The initial uptake of trichloro(cyclopentadienyl)hafnium after the inhibitor (dimethylamino)trimethylsilane (100 Pa; a full layer wherever it stays) on bare Cu(111) surface relative to amorphous HfO₂ with 6.7 OH nm⁻² (P_prec = 10 Pa) was studied in transition-state theory on optB88-vdW//r2SCAN+rVV10 (no better than guessing on published processes) (remark: r2SCAN+rVV10 missed its lab check on sticking probabilities; first steps on ideal surfaces, not a film's selectivity; one patch of a glass that a learned potential made; the limits are for a further step that takes 1 s or no time; this approach missed its lab check on selectivity; uptake on HfO2 is rough), where its lower limit of log10 of the uptake-rate ratio Cu(111)/HfO₂ at 150 °C equals -4.3, its lower limit of log10 of the uptake-rate ratio Cu(111)/HfO₂ at 250 °C equals -5.8, its upper bound of log_10(r_Cu(111)/r_HfO₂), r = uptake rate, at 150 °C equals 4.6 and its upper bound of log_10(r_Cu(111)/r_HfO₂), r = uptake rate, at 250 °C equals 4.6.